When the elementary step AlH(CH3)2F* + TiF3* → Al(CH3)2F* + TiHF3* on the Al-terminated (110) surface of γ-TiAl is calculated with rev-vdW-DF2 (remark: this method missed its lab check; a lower minimum lies just before the saddle; the top lies below the separated reactants or products), the activation energy relative to the separately adsorbed reactants is -0.30 eV.
When [Ni(OH)2(H2O)4]+ in aqueous media (octahedral, one unpaired electron) is calculated with ωB97M-V/SMD//B3LYP-D4 with no outer waters, the energy of the highest occupied molecular orbital is -10.582 eV, the LUMO energy (may be a diffuse state) is -2.030 eV, the ΔG_solv (implicit solvent) is -333.4 kJ mol⁻¹ and the dipole moment about the center of mass is 4.69 D.
When a substitutional Si impurity at the Al site paired with interstitial H (Si(Al)–H(i)) in alpha-Al2O3 [R-3c] (lowest-energy configuration for each charge state) is calculated with HSE06 (remark: the supercell may bias an open shell's anisotropy; not checked against measurements), the CTL (0/-1) referenced to the valence band edge, cell volume changed hydrostatically by -1.5% is 6.567 eV, the CTL (0/-1) referenced to the valence band edge, cell volume changed hydrostatically by +1.5% is 6.394 eV, the ε(0/-1) − E_VBM at -2% biaxial (001) strain is 6.360 eV, the ε(0/-1) − E_VBM at +2% biaxial (001) strain is 6.338 eV, the (0/-1) charge transition level above the VBM at -1% strain under uniaxial stress along [100], most favorable defect orientation is 6.521 eV and the (0/-1) charge transition level above the VBM at +1% strain under uniaxial stress along [100], most favorable defect orientation is 6.560 eV.
We ran PBE0-D3(BJ)//ωB97X-D3(BJ) on the gas-phase dissociative ionization e⁻ + SiF2Cl → SiFCl⁺ + F + 2 e⁻ (remark: not checked against measurements) and found that its thermodynamic energy threshold E_thr at 0 K is 14.55 eV.
We ran harmonic transition-state theory on rev-vdW-DF2 on bond cleavage in adsorbed SiCl3OC(CH3)(CHC(CH3)(O)) yielding the adsorbates SiCl2OC(CH3)(CHC(CH3)(O)) and Cl on the Si-terminated (011) facet of the MnP-type phase of RhSi (cell edges b < a < c) (remark: this method missed its lab check on barriers; a lower, chelated state may have been missed) and found that its log10(k_1/s⁻¹), forward step, T = 200 °C is 3.6, its log10(k_1/s⁻¹), forward step, T = 300 °C is 5.1 and its log10(k_1/s⁻¹), forward step, T = 400 °C is 6.2.
We ran LAK + Boltzmann transport with a constant relaxation time on TaPd2 [Immm] (r2SCAN-relaxed structure, a < b < c) (remark: the same calculation in r2SCAN missed its lab check on Hall coefficients for a constant mean free path; the mean Hall coefficient's sign depends on the scattering that is assumed; so anisotropic that a polycrystal's value can lie far from the mean) and found that its initial slope dρ_H/dB of the ordinary Hall resistivity for B ∥ a at 295 K (negative if electron-like) is 0.383 ×10⁻¹⁰ m³/C, its ordinary R_H (B ∥ b, B → 0, 295 K) is -1.16 ×10⁻¹⁰ m³/C, its ordinary part of the weak-field Hall coefficient at 295 K for H//c (R_H < 0 if electron-like) is 0.721 ×10⁻¹⁰ m³/C and its orientation-averaged normal Hall coefficient at 295 K (low field, negative for n-type conduction) is -0.019 ×10⁻¹⁰ m³/C.
When the band of the antisymmetric Ge-H stretch of GeH3 bonded to Ge (2 modes per cell) at the reacting site after the step GeH4(g) → GeH3* + H* (at the two atoms of one dimer (bare Ge and bare Ge)) on otherwise H-covered Si(001)-2×1 (2.4 nm² cell) is calculated with PBEsol (remark: not checked against measurements; the product may have lower forms), the infrared intensity per cell for polarization perpendicular to the surface is 16 km/mol.
We ran RPBE on Si substituting for Ni at the Σ7 (321)[-111] symmetric tilt grain boundary in CsCl-type NiAl (one solute atom per 0.92 nm²) (remark: not checked against measurements) and found that its lowest segregation energy, referenced to a substitutional site in bulk NiAl (negative values favour segregation) is -1.20 eV.
When the electron-attachment-induced cleavage of vapor-phase SiBrI2 into neutral SiBrI and the atomic iodine anion is calculated with CCSD(T)//ωB97X-D3(BJ) (remark: not checked against measurements), the thermodynamic energy threshold E_thr at 0 K is -1.53 eV.
We ran optB88-vdW//rev-vdW-DF2 on scission of chemisorbed SiCl into Cl and Si adatoms on Si-terminated NbSi2(10-12) (remark: not checked against measurements) and found that its reaction energy for separately adsorbed reactants and products is -0.16 eV.
We ran transition-state theory on RPBE//r2SCAN+rVV10 on the etch step (*N)2(*NH)Si(OCH3) + H2O(g) → (*N)2Si(OCH3)(OH)···*NH2 (H2O adding across the Si-N back bond (to *NH)) on β-Si3N4(0001) with 6.0 NH2 and 6.0 NH per nm² (1.50 nm² cell) (remark: r2SCAN+rVV10 missed its lab check on barriers) and found that its log10(r/s⁻¹) for barrier crossing per vacant site from the gas at 1 Torr and 25 °C is -34.0, its log10(r/s⁻¹) for barrier crossing per vacant site from the gas at 1 Torr and 250 °C is -18.8 and its log10(r/s⁻¹) for barrier crossing per vacant site from the gas at 1 Torr and 600 °C is -10.6.
We ran PBEsol on Sc9Ni5Ge8 [Immm] (r2SCAN-relaxed structure, a < b < c) and found that its specific Sharvin conductance, (111) plane is 0.387 ×10¹⁵ S/m².
We ran r2SCAN on wurtzite GaN doped with 16.7% Gd on the cation sites ((0001) film, +3% biaxial strain, Ga40Gd8N48 SQS cell, homogeneous polarization switching via the h-BN-like structure) and found that its c-axis spontaneous polarization, half the polarization change on switching is 108.0 μC cm⁻².
When Al(CH2CHCH2)(CH3) on the Al/Co-terminated (110) surface of CoAl is calculated with rev-vdW-DF2, the adsorbate net charge from Bader charge analysis is 0.37 e, the work function change upon adsorption at one adsorbate per 0.91 nm² is -0.71 eV and the largest harmonic frequency of the adsorbed species is 3048 1/cm.
We ran PBEsol on HSE06 geometries on Al on Ga's site with added H (charge +1; 6.1 Å into the amorphous InGaZnO4 from the interface; nearest its centre are Al at 1.2 Å, H at 1.2 Å and O at 1.4 Å) in a stack of amorphous InGaZnO4 capped with amorphous HfO2 (remark: atoms' shifts narrowly missed their lab check; one small model of the interface) and found that its defect-induced In 3d BE shift in the initial-state approximation (one atom, 3.8 Å from the defect center) is 0.41 eV, its defect-induced O 1s BE shift in the initial-state approximation (one atom, 3.9 Å from the defect center) is 0.24 eV, its defect-induced Ga 2p BE shift in the initial-state approximation (one atom, 3.9 Å from the defect center) is 0.16 eV, its defect-induced Zn 2p BE shift in the initial-state approximation (one atom, 4.1 Å from the defect center) is 0.24 eV and its defect-induced O 1s BE shift in the initial-state approximation (one atom, 4.2 Å from the defect center) is 0.12 eV.
When the gas-phase ligand exchange Mo(CH2CHCH2)Cp(CO)2 + BH3 → MoHCp(CO)2 + BH2CH2CHCH2 is calculated with PBE0-D3(BJ)//ωB97X-D3(BJ) (remark: not checked against measurements), the TS enthalpy at 298 K relative to separated reactants (singlet pathway, step 1 of 2) is 32.6 kJ mol⁻¹.
We ran r2SCAN+rVV10 on AlCl3 on an otherwise clean Pt(111) surface (0.94 intact molecules per nm²) (remark: this method missed its lab check; counts from the monomer, though the vapour can be largely dimers) and found that its ΔE_ads (negative means binding) is -2.12 eV.
We ran r2SCAN+rVV10 on the reaction Si-C + H2O → Si-OH + H-C of one molecule with one Si-C bond in amorphous SiOCN with 11% H (modelled as Si40O40N18C10H14) (at one 1.98 Å bond picked for a low transition state, with the attacked Si bonded to 3 O and 1 C, and the leaving C to 2 H and 2 Si at angles of 101°, 102° and 140° to the bond, at the transition state) (remark: the glass is a bond-switching model) and found that its Bader effective charge of the Si being attacked is 3.08 e, its Bader effective charge of the departing C atom is -1.29 e, its q_Bader(O of the molecule) is -1.44 e and its Bader charge on the transferred H atom is 0.64 e.
We ran PBEsol on Cu on C's site in C [Fd-3m] (charge -1, 2 unpaired electrons) (remark: rough, as its spin state depends on the k-points) and found that its on-site force constant of Cu along the softest direction is 27.7 eV/Å², its intermediate principal value of the onsite force-constant tensor Φ_ii of the copper atom is 29.0 eV/Å² and its on-site spring constant k_max of copper in the direction of greatest stiffness is 40.9 eV/Å².
When the H-doped Σ7 (321)[-111] symmetric tilt grain boundary of bcc Mo (interstitial impurity, 5.38 impurity atoms per nm²) is calculated with r2SCAN + Landauer transport (remark: this method missed its lab check on pure metals' clean boundaries; may not be converged), the additional specific resistance due to the solute is 0.051 fΩ m², the area-specific resistance is 0.817 fΩ m², the R̄ is 49.4 % and the specific Landauer conductance (per unit area) is 0.6039 ×10¹⁵ S/m².
When the gas-phase dissociative ionization e⁻ + SnCl2(OH) → SnCl2⁺ + OH + 2 e⁻ is calculated with B2GP-PLYP-D3(BJ)//ωB97X-D3(BJ) (remark: not checked against measurements), the thermodynamic energy threshold E_thr at 0 K is 11.74 eV.
When a pair of cubic L1_2 Al3Sc(111) leads joined through 3.5 × 10¹⁴ atoms cm⁻² of nitrogen (stack order from bottom to top, close-packed directions parallel, twin-related electrodes) is calculated with PBEsol + Landauer transport (remark: the same calculation in r2SCAN missed its lab check on sharp joins of pure metals; an idealized interface), the area-specific resistance is 1.69 fΩ m², the R̄ is 47.7 % and the specific Landauer conductance (per unit area) is 0.2830 ×10¹⁵ S/m².
When a single Cu adatom on Ta(110) with Ru in a quarter of its top layer is calculated with transition-state theory on RPBE with r2SCAN+rVV10's prefactor (remark: not checked against measurements; the added element's arrangement is assumed), the surface-diffusion hop rate per path, lowest-barrier direction, 25 °C is 720000 s⁻¹, the surface-diffusion hop rate per path, lowest-barrier direction, 100 °C is 1.4e+07 s⁻¹, the surface-diffusion hop rate per path, lowest-barrier direction, 250 °C is 4.1e+08 s⁻¹ and the surface-diffusion hop rate per path, lowest-barrier direction, 400 °C is 2.6e+09 s⁻¹.
When phosphorus at the Σ9 (221)[1-10] symmetric tilt grain boundary in fcc rhodium (one solute per 0.87 nm² of GB, occupying the most loosely packed Rh site) is calculated with r2SCAN (remark: this method missed its lab check), the E_seg vs. substitutional solute in bulk Rh (E_seg < 0: segregation favored) is -0.89 eV.
We ran r2SCAN-D4//ωB97X-D3(BJ) on the gas-phase silylation ScBr3 + Si2H6 → Sc(SiH3)Br2 + SiH3Br (remark: not checked against measurements) and found that its enthalpy of reaction at 298 K is 144.7 kJ mol⁻¹.
When thermal ALD of WSi2 on Si-terminated tetragonal WSi2(112) from WOF4, then SiHCl3, then H2 (doses: 10 Pa for 2 s then 100 Pa for 10 s then 100 Pa for 10 s, with 5 s purges) is calculated with a mean-field microkinetic model on rev-vdW-DF2 (worse than guessing on published processes) (remark: this model missed its lab check; some by-products' volatility is assumed; saturation is unsure, as dense layers rebuild the surface; no growth of WSi2, with solid SiO2 favoured; that may be false, as this functional puts deposition too far uphill; not yet steady), the net growth per cycle (GPC) of Si at 200 °C is 0.00 atoms/nm², the net growth per cycle (GPC) of W at 200 °C is 0.0076 atoms/nm², the net growth per cycle (GPC) of Si at 400 °C is 0.15 atoms/nm² and the net growth per cycle (GPC) of W at 400 °C is 0.00 atoms/nm².
When the gas-phase DEA reaction SeOCl2 + e⁻ → SeCl2⁻ + O is calculated with r2SCAN-D4//ωB97X-D3(BJ) (remark: not checked against measurements), the thermodynamic energy threshold E_thr at 0 K is 1.38 eV.
When I-covered Ru(0001) surface (atomic I adlayer) (cell cross-section 1.02 nm^2) is calculated with RPBE//rev-vdW-DF2, the average formation energy per adsorbate with respect to I2 gas, 1.0 adsorbates/nm² is -1.98 eV, the average formation energy per adsorbate with respect to I2 gas, 2.0 adsorbates/nm² is -1.97 eV, the average formation energy per adsorbate with respect to I2 gas, 2.9 adsorbates/nm² is -1.95 eV, the average formation energy per adsorbate with respect to I2 gas, 3.9 adsorbates/nm² is -1.92 eV, the average formation energy per adsorbate with respect to I2 gas, 4.9 adsorbates/nm² is -1.81 eV and the average formation energy per adsorbate with respect to I2 gas, 5.9 adsorbates/nm² is -1.64 eV.
We ran rev-vdW-DF2//PBE0-D3(BJ) on the gas-phase reaction CH3NHCN → CH3NCN + H (remark: not checked against measurements) and found that its reaction enthalpy at 298 K is 362.5 kJ mol⁻¹.
We ran r2SCAN on Ca_Al at the (10-10) IDB* inversion domain boundary in AlN [P6_3mc] (charge state -1) and found that its net atomic charge of Ca from Bader analysis, site nearest the fault plane is 1.41 e, its distance between calcium and its closest atom, for Ca on the site nearest the fault plane is 2.168 Å, its net atomic charge of Ca from Bader analysis, far from the fault is 1.41 e and its Ca nearest-neighbour distance far from the fault plane is 2.184 Å.
When Cl solute atom at the Σ3 (112) symmetric tilt grain boundary about [1-10] in fcc Cu (Γ = 1/0.63 atoms/nm²) is calculated with PBEsol (remark: only its sign in r2SCAN was checked against measurements), the change in ideal work of separation per segregant atom, Rice-Wang thermodynamic model, segregant at its most favourable site on either fracture surface (negative if embrittling) is -3.35 eV.
When the reaction N-H* + Sn(NMe2)4 → N-Sn(NMe2)3* + HNMe2 (first ligand exchange) on α-cristobalite SiO2(101) with 4.9 NH2 per nm² (1.63 nm² cell) is calculated with HSE06-D3(BJ)//r2SCAN+rVV10 (remark: not checked against measurements; the surface is metastable, as it has a lower form), the adsorption energy before reaction (negative if bound) is -0.93 eV, the ΔE_rxn from the separated reactants to the separated products is -0.76 eV, the reaction energy at the most stable site found, from separated reactants to separated products is -0.89 eV, the pre-desorption reaction energy, from separated reactants to adsorbed products is -0.71 eV and the product desorption energy is -0.06 eV.